CrN2 in P-6m2, neutral N interstitial, 36-atom cell, N-rich; TM (remark: doubtful: it includes the strain energy of another functional's geometry); defect formation energy: 7.7 eV
CNiO5 in P1, neutral O_i, 35-atom supercell, referenced to the pure elements; r2SCAN+rVV10 (remark: doubtful: a missing or small moment may come from starting with too little spin, or none); defect formation energy: 1.3 eV
CaGa2PdPt in P4/nmm, neutral Ga_Ca, 30-atom supercell, referenced to the pure elements; PBEsol; defect formation energy: 2.3 eV
As2BGa in P3m1, neutral v_As (next to 1 B and 3 Ga), 36-atom supercell, referenced to the pure elements; LDA (remark: doubtful: it includes the strain energy of another functional's geometry); defect formation energy: 1.6 eV
Co3NRh in Pm-3m, neutral Co_Rh, 40-atom supercell, referenced to the pure elements; PET-OMat-S (machine-learned potential); defect formation energy: -0.1 eV
Ba8Bi5Se in I-4, neutral v_Bi (site 2 of 2), 28-atom supercell, referenced to the pure elements; HSE06 (remark: doubtful: it includes the strain energy of another functional's geometry); defect formation energy: 1.2 eV
BiMg2O4 in I4_1/amd, neutral v_Mg, 28-atom supercell, referenced to the pure elements; r²SCAN; defect formation energy: 7.0 eV
MnPd12Sb3 in P4/mmm, neutral v_Pd (site 4 of 5), 32-atom supercell, referenced to the pure elements; PBEsol; defect formation energy: 1.4 eV